| Crystal | Space group | System | Method | Valence band maximum below the vacuum level [eV] |
|---|---|---|---|---|
| Cd1 Cl2 S1 Sn1 | Cmcm | atomically thin sheet, 1 layer | r²SCAN+rVV10 | 6.4 |